α-cristobalite SiO2(101) with 4.9 single silanols per nm², Si atom (in a molecule with no bond to the surface; bonded to 2 H and 2 N) of intact adsorbed SiH2(NEt2)2, coverage 0.61 per nm² / PBEsol ΔSCF on r²SCAN+rVV10 geometries (remark: its lab check passed, but had no case like this) / Si 2p3/2 XPS peak position on a binding-energy scale zeroed at the adsorbate-free surface's vacuum level and calibrated with one measured line: 106.50 eV / Si 2p3/2 chemical shift referenced to the substrate's own Si 2p3/2 line: -1.90 eV
hydrogen-passivated Si(100)-2×1 surface with a single H on every dimer atom, surface Si atom (bonded to H and 2 Si, and to C of the adsorbate; 0.1 Å above the adsorbate-free surface's top heavy atom; one of 2 alike) beside reacted CO (inserted into a surface Si-Si bond), adsorption density 0.85 nm⁻² / PBEsol ΔSCF on r²SCAN+rVV10 geometries (remark: other products may be lower) / Si 2p3/2 XPS peak position on a binding-energy scale zeroed at the adsorbate-free surface's vacuum level and calibrated with one measured line: 104.23 eV / Si 2p3/2 chemical shift referenced to the substrate's own Si 2p3/2 line: 0.24 eV
clean NiSi(010) slab (Miller indices referred to the Pnma cell with b shortest), surface Si atom (bonded to 4 Ni and Si, and to O of the adsorbate; 0.1 Å above the adsorbate-free surface's top heavy atom) beside intact adsorbed COS, adsorption density 0.89 nm⁻² / r²SCAN ΔSCF on r²SCAN+rVV10 geometries (remark: its lab check passed, but had no case like this; the thin slab distorts; the surface is metastable, as it has a lower form) / binding energy E_b of the silicon 2p3/2 level with respect to the Fermi energy after calibration to one experimental line: 99.95 eV / Si 2p3/2 chemical shift referenced to the substrate's own Si 2p3/2 line: 0.38 eV / Si 2p3/2 core-level shift excluding final-state screening, relative to the same line of the substrate: 0.30 eV / ΔBE_final(Si 2p3/2) vs. substrate peak: 0.08 eV
bare (0001)-oriented β-Si₃N₄ surface, surface Si atom (bonded to 3 N, and to C of the adsorbate; 0.2 Å below the adsorbate-free surface's top heavy atom; one of 2 alike) beside reacted ZnEt2 (split into C2H5Zn (on N and Si) and C2H5 (on Si)), adsorption density 0.67 nm⁻² / PBEsol ΔSCF on r²SCAN+rVV10 geometries (remark: its lab check passed, but had no case like this; the surface is metastable, as it has a lower form; other products may be lower) / Si 2p3/2 XPS peak position on a binding-energy scale zeroed at the adsorbate-free surface's vacuum level and calibrated with one measured line: 106.06 eV / Si 2p3/2 chemical shift referenced to the substrate's own Si 2p3/2 line: -0.67 eV
bare Si₀.₅Ge₀.₅(100) in the p(2×2) buckled-dimer reconstruction, surface Si atom (bonded to Si and 2 Ge, and to C of the adsorbate; 0.5 Å below the adsorbate-free surface's top heavy atom) beside reacted AlMe3 (split into C2H6Al (on Ge and Si) and CH3 (on Si)), adsorption density 0.82 nm⁻² / r²SCAN ΔSCF on r²SCAN+rVV10 geometries (remark: its lab check passed, but had no case like this; one random arrangement of the alloy; other products may be lower) / Si 2p3/2 XPS peak position on a binding-energy scale zeroed at the adsorbate-free surface's vacuum level and calibrated with one measured line: 104.74 eV / Si 2p3/2 chemical shift referenced to the substrate's own Si 2p3/2 line: 0.53 eV / Si 2p3/2 core-level shift excluding final-state screening, relative to the same line of the substrate: 0.44 eV / ΔBE_final(Si 2p3/2) vs. substrate peak: 0.09 eV
bare α-Al2O3(0001), Si atom (in Cl5Si2; bonded to 3 Cl and Si) of reacted Si2Cl6 (split into Cl5Si2 (on Al and O) and Cl (on Al)), coverage 0.73 per nm² / PBEsol ΔSCF on r²SCAN+rVV10 geometries (remark: its lab check passed, but had no case like this; other products may be lower) / Si 2p3/2 XPS peak position on a binding-energy scale zeroed at the adsorbate-free surface's vacuum level and calibrated with one measured line: 107.28 eV
clean Si-Co-Si trilayer-terminated CoSi₂(111), surface Si atom (bonded to 3 Co and 2 Si, and to Cl of the adsorbate; level with the adsorbate-free surface's top heavy atom) beside reacted InCl3 (split into Cl2In (on Co and Si) and Cl (on Co and Si)), adsorption density 0.91 nm⁻² / PBEsol ΔSCF on r²SCAN+rVV10 geometries (remark: its lab check passed, but had no case like this; other products may be lower) / binding energy E_b of the silicon 2p3/2 level with respect to the Fermi energy after calibration to one experimental line: 99.82 eV / Si 2p3/2 chemical shift referenced to the substrate's own Si 2p3/2 line: 0.24 eV
bare (0001)-oriented cobalt surface, Si atom (in C6H15NSi; bonded to H and N, and to 3 Co of the surface) of reacted SiH3(NiPr2) (split into C6H15NSi (on Co) and 2 × H (on Co)), adsorption density 1.19 nm⁻² / r²SCAN ΔSCF on r²SCAN+rVV10 geometries (remark: its lab check passed, but had no case like this; other products may be lower) / binding energy E_b of the silicon 2p3/2 level with respect to the Fermi energy after calibration to one experimental line: 99.71 eV
clean C54-TiSi₂(001) slab, surface Si atom (bonded to Si and 4 Ti, and to Si of the adsorbate; level with the adsorbate-free surface's top heavy atom; one of 2 alike) beside reacted SiH2Cl2 (split into SiH2 (on Si and Ti) and 2 × Cl (on Ti)), adsorption density 0.64 nm⁻² / RPBE ΔSCF on r²SCAN+rVV10 geometries (remark: its lab check passed, but had no case like this; the thin slab distorts; the surface is metastable, as it has a lower form; other products may be lower) / binding energy E_b of the silicon 2p3/2 level with respect to the Fermi energy after calibration to one experimental line: 99.25 eV / Si 2p3/2 chemical shift referenced to the substrate's own Si 2p3/2 line: 0.17 eV